DFT results

PBEsol on rescaled r2SCAN geometries gives the Cu-O pair (Cu on Co's site and interstitial O) in Co (space group Fm-3m) (108-site supercell) (remark: not checked against measurements; only an order of magnitude, with no vibrational entropy) a log₁₀ Keq for the pairing reaction X + Y ⇌ XY at 100 °C (dilute limit, concentrations normalized per host atom) of 1.8 and a log₁₀ Keq for the pairing reaction X + Y ⇌ XY at 400 °C (dilute limit, concentrations normalized per host atom) of 1.4.